Ru(0001) (clean surface), reaction HfCp(NMe2)3 → Hf(C5H5)(NMe2)2* + NMe2* (HfCp(NMe2)3 = (cyclopentadienyl)tris(dimethylamido)hafnium) at a full inhibitor layer of ethanethiol (bound by EtSH → C2H5S* + ½ H2; 6.3 per nm²), surface cell area 1.57 nm²; optB88-vdW//r2SCAN+rVV10 (remark: not checked against measurements; from a constrained structure, not a true saddle); ΔE‡ relative to the separated reactants: 5.09 eV; reaction barrier from the adsorbed state: 5.89 eV; change in transition-state energy due to the inhibitor (inhibited − uninhibited, most favorable site on each): 6.80 eV
amorphous SiO2 with 4.1 OH per nm², reaction O-[C6H12BO2]* + MoO2Cl2 → O-MoOCl2(O[C6H12BO2])* at a full inhibitor layer of pinacolborane (bound by HBpin + H* → BC6H12O2* + H2; 2.8 per nm²), 1.45 nm² cell, gas at 10 Pa; transition-state theory on r2SCAN+rVV10 (remark: not checked against measurements; an unconfirmed saddle; one patch of a glass that a learned potential made; the product can fall back, so it assumes a further step that takes 1 s; the reference layer relaxed to a lower form; the slab has a lower form; with estimated vibrations); log10(r_net / s⁻¹) per site at 250 °C, competing reactions neglected: -12.2; log10(r_net / s⁻¹) per site at 400 °C, competing reactions neglected: -12.5; log10(r_net / s⁻¹) per site at 550 °C, competing reactions neglected: -12.6